DFT results

Q: What does DFT (r2SCAN) give for C12H10HgSe2 in P21/c?
A: The r2SCAN E$_g$ w/o SOC is 2.33 eV.

Q: What does DFT (r2SCAN) give for Sr$_2$Pd$_3$O$_8$ in R$\bar{3}$m?
A: The r2SCAN E$_g$ w/o SOC is 0.81 eV.